Calculated properties

TiW2Al2 (P4/mbm) by DFT-PBEsol → lowest optical phonon at the zone centre (negative if imaginary) 75.10 cm⁻¹
TaRh5 (Cmmm) by DFT-HSE06 → lowest optical phonon at the zone centre (negative if imaginary) 128.5 cm⁻¹
Au2NiSn (P4/mmm) by DFT-r2SCAN → lowest optical phonon at the zone centre (negative if imaginary) 41.74 cm⁻¹
SrGaSiH (P3m1), +2.4% biaxial strain in (10-10), no Poisson relaxation by DFT-HSE06 → lowest optical phonon at the zone centre (negative if imaginary) 113.3 cm⁻¹
PbCd2SSe2 (Imm2) by vdW-DF2 → lowest optical phonon at the zone centre (negative if imaginary) 23.34 cm⁻¹
Ba2RuAu (R3m) by PET-OMat-S (machine-learned potential) → lowest optical phonon at the zone centre (negative if imaginary) 50.76 cm⁻¹
TaPtNi2 (P4/mmm) by EAM (force field) → lowest optical phonon at the zone centre (negative if imaginary) 107.2 cm⁻¹
K2TiN2 (P-3m1) by HISS → lowest optical phonon at the zone centre (negative if imaginary) 94.40 cm⁻¹